{"compound": "CaMgLaAg", "space_group": "P4mm, #99", "method": "DFT (r2SCAN)", "near-Fermi-level density of states (DOS, window half-width ≈ 0.4 eV) [states/eV per atom]": 0.802}
{"compound": "Fe6AlGe", "space_group": "P-6m2, #187", "system": "Ge_Fe^{×} center (site 2 of 2), 24-atom supercell", "method": "DFT (PBEsol)", "near-Fermi-level density of states (DOS, window half-width ≈ 0.4 eV) [states/eV per atom]": 0.897, "spin polarization around the Fermi energy [%]": -27.65, "net spin magnetisation per cell [μB]": 32.96, "largest atomic spin magnetic moment [μB]": 2.080}
{"compound": "HfZrInAl", "space_group": "P4mm", "system": "neutral Zr-on-Hf antisite, 32-atom cell", "method": "HISS", "near-Fermi-level density of states (DOS, window half-width ≈ 0.4 eV) [states/eV per atom]": 0.504}
{"compound": "La2Cu3AuAs4", "space_group": "C222, #21", "system": "Pd_Cu center (4-fold site), sublattice concentration 1/9", "method": "hybrid DFT (HSE06)", "near-Fermi-level density of states (DOS, window half-width ≈ 0.4 eV) [states/eV per atom]": 0.138}
{"compound": "Pt3Al", "space_group": "I4/mcm", "system": "Cu substituting for Al, 1 in 8", "method": "OFR2", "near-Fermi-level density of states (DOS, window half-width ≈ 0.4 eV) [states/eV per atom]": 0.644}
{"compound": "D019 Ti3In", "space_group": "P63/mmc, #194", "system": "Pd_In center, sublattice concentration 1/6", "method": "DFT (r2SCAN)", "near-Fermi-level density of states (DOS, window half-width ≈ 0.4 eV) [states/eV per atom]": 1.225}
{"compound": "Ru2Co3Cu5", "space_group": "P-6m2, #187", "method": "hybrid DFT (HSE06)", "near-Fermi-level density of states (DOS, window half-width ≈ 0.4 eV) [states/eV per atom]": 0.419, "spin polarization around the Fermi energy [%]": -34.39, "largest atomic spin magnetic moment [μB]": 2.211}
{"compound": "CaPt2B2C", "space_group": "I4/mmm, #139", "method": "optB88-vdW", "near-Fermi-level density of states (DOS, window half-width ≈ 0.4 eV) [states/eV per atom]": 0.174}
{"compound": "Pt9ZnIn2", "space_group": "P4/mmm, #123", "method": "DFT (PBEsol)", "near-Fermi-level density of states (DOS, window half-width ≈ 0.4 eV) [states/eV per atom]": 0.710}
{"compound": "ZrB2", "space_group": "P-3m1, #164", "system": "Pd_Zr center, sublattice concentration 1/18", "method": "DFT (LDA)", "near-Fermi-level density of states (DOS, window half-width ≈ 0.4 eV) [states/eV per atom]": 0.169}
{"compound": "Ba2Pd4SbBi3", "space_group": "C222, #21", "system": "Ge_Bi center (4-fold site), sublattice concentration 1/9", "method": "hybrid DFT (HSE06)", "near-Fermi-level density of states (DOS, window half-width ≈ 0.4 eV) [states/eV per atom]": 0.424}
{"compound": "Ti2Nb4CN5", "space_group": "P1, #1", "system": "Va_Ti^{×} center (next to 6 N), 36-atom supercell", "method": "DFT (r2SCAN)", "near-Fermi-level density of states (DOS, window half-width ≈ 0.4 eV) [states/eV per atom]": 0.387}